First-principles data

SiO2 (amorphous, dried, strained exposed Si, 1.4 free OH/nm²), reaction Ru(tmm)(CO)3 → Ru(tmm)(CO)2* + CO (Ru(tmm)(CO)3 = tricarbonyl(trimethylenemethane)ruthenium) at a full inhibitor layer of (dimethylamino)trimethylsilane (bound by SiMe3(NMe2) → SiC3H9* + C2H6N*; 0.7 per nm²), 1.45 nm² cell, gas at 10 Pa by transition-state theory on ωB97M-V//r2SCAN+rVV10 (remark: not checked against measurements; one patch of a glass that a learned potential made; the slab has a lower form; with estimated vibrations) => log10 of the rate constant of the reaction from the adsorbed state in s⁻¹ (250 °C) -1.3
bare W(110) slab, reaction [C4H9S]* + WF6 → F* + [C4H9S]WF5* at a full inhibitor layer of butanethiol (bound by BuSH → C4H9S* + ½ H2; 6.1 per nm²), less one molecule per cell,, 1.48 nm² cell, gas at 10 Pa by transition-state theory on rev-vdW-DF2//r2SCAN+rVV10 (remark: not checked against measurements; from a constrained structure, not a true saddle; the reference layer relaxed to a lower form; with estimated vibrations) => log10 of the rate constant of the reaction from the adsorbed state in s⁻¹ (400 °C) 7.7
O-terminated TiN(111) with 1 ML O on the sites of the next N layer and H on 1/3 of the O atoms, dicarbonyl(cyclopentadienyl)cobalt adsorbed, 0.93 nm² cell by transition-state theory on optB88-vdW//r2SCAN+rVV10 (remark: not checked against measurements) => Arrhenius activation energy of molecular desorption (250 °C) 0.92 eV, log10 of the rate constant of molecular desorption in s⁻¹ (150 °C) 6.7, log10 of the rate constant of molecular desorption in s⁻¹ (250 °C) 8.8, log10 of the rate constant of molecular desorption in s⁻¹ (350 °C) 10.2, log10 of the rate constant of molecular desorption in s⁻¹ (450 °C) 11.2
OH-terminated hexagonal La2O3(0001) at a coverage of 10.0 OH nm⁻², reaction O-H* + HfCl4 → O-HfCl3* + HCl at a full inhibitor layer of aniline (bound by aniline + OH* → C6H6N* + H2O; 3.3 per nm²), 1.20 nm² cell, gas at 10 Pa by transition-state theory on rev-vdW-DF2//r2SCAN+rVV10 (remark: not checked against measurements; from a constrained structure, not a true saddle; the slab has a lower form; the surface has many forms, and lower ones may exist; with estimated vibrations) => log10 of the rate constant of the reaction from the adsorbed state in s⁻¹ (250 °C) 2.8
amorphous HfO2 with 6.7 OH per nm², reaction InCp → In* + C5H5* (InCp = (cyclopentadienyl)indium), 1.19 nm² cell by r2SCAN+rVV10 (remark: one patch of a glass that a learned potential made) => In-O distance at the transition state (a bond that the reaction forms) 2.55 Å, C-Hf distance at the transition state (a bond that the reaction forms) 2.66 Å, In-C distance at the transition state (a bond that the reaction breaks, shortest of 5) 2.85 Å, In-C distance at the transition state (a bond that the reaction breaks, longest of 5) 4.18 Å, lower bound on the transition state's imaginary frequency 26 cm-1
native oxide of Co metal (wurtzite CoO(0001) model, 5.7 bridging OH groups per nm²), reaction O-H* + MoO2Cl2 → O-MoO2Cl* + HCl at a full inhibitor layer of acetylacetone (enol) (bound by Hacac + OH* → C5H7O2* + H2O; 2.8 per nm²), less one molecule per cell,, 1.40 nm² cell by rev-vdW-DF2//r2SCAN+rVV10 (remark: not checked against measurements; from a constrained structure, not a true saddle; other bonds change too; the true top may be higher; this method nearly closes the oxide's gap) => transition-state energy (relative to the separated reactants) -1.85 eV, shift of the transition-state energy by the inhibitor (inhibited less uninhibited surface, each at its best site) -0.58 eV
amorphous Ta2O5 with 4.7 OH per nm², carrying the product of O-H* + Mo(C6H6)2 → O-Mo(C6H6)(C6H6·H)*, H2 adsorbed, 1.27 nm² cell by HSE06-D3(BJ)//r2SCAN+rVV10 (remark: not checked against measurements; one patch of a glass that a learned potential made; the slab has a lower form) => molecular adsorption energy (negative if bound) -0.10 eV
a-Al2O3 (7.2 OH/nm²), reaction O-H* + Ru(acac)3 → O-Ru(acac)2* + Hacac (Ru(acac)3 = tris(acetylacetonato)ruthenium), 2.22 nm² cell by r2SCAN+rVV10 (remark: one patch of a glass that a learned potential made; other bonds change too; the product isn't quite the equation's; the slab has a lower form) => length of the new Ru-O bond in the product 2.00 Å